Calculated properties

We ran DFT-PBEsol on the (001) surface of TaP4 in C2/c (8.3 Å film) and found that its DOS within ~0.2 eV of E_F is 0.438 states/eV per atom.

When the (11-20) surface plane of Be2Cd2S3Te in P3m1, #156 (5.9 Å film) is calculated with DFT-PBE, the surface energy σ is -0.01 J/m².

We ran DFT-PBE on the (110) surface plane of MoRu in Pm-3m, #221 (6.6 Å film) and found that its mean nearest-neighbor separation is 2.623 Å, its slab thickness d between the centres of the outermost atoms is 4.433 Å and its shortest nearest-neighbor distance is 2.548 Å.

We ran DFT (LDA) on C2Ge3Si4Sn in Imm2, #44 (remark: doubtful: it includes the strain energy of another functional's geometry) and found that its heat of formation is 0.29 eV/atom.